Calculated properties

| Formula | Symmetry | Functional | Remark | Pt2In3–Pt2Al3 mixing energy (P-3m1 endmembers as reference) [meV per atom] |
|---|---|---|---|---|
| ordered Pt2Al1.5In1.5 | Cm, #8 | rSCAN | doubtful: it includes the strain energy of another functional's geometry | 42.20 |